Computed values

## SnPbSi2S6 (R3)
SCAN results
remark: doubtful: it includes the strain energy of another functional's geometry
mixing energy relative to PbSiS3 and SnSiS3 in the R3c structure: 0.347 meV/atom